r²SCAN+rVV10 predicts that orthorhombic Pd2S3 (space group Pmmn) has a total magnetic moment per atom of 0.00 μ_B/atom. r²SCAN predicts that Mn5FeCo6 (space group Cmmm) has a total magnetic moment per atom of 2.10 μ_B/atom. r²SCAN gives tetragonal Sr4As2O (space group I4/mmm) a total magnetic moment per atom of 0.00 μ_B/atom. r²SCAN gives rhombohedral Fe8Ga (space group R-3) a total magnetic moment per atom of 2.27 μ_B/atom.